First-principles data

We ran r2SCAN+SOC on As1 Bi1 La4 P1 Te1 in P2/m (remark: doubtful: it includes the strain energy of another functional's geometry) and found that its mixing enthalpy with respect to P2/m La4BiAs2Te and P2/m La4BiP2Te is 0.226 meV/atom.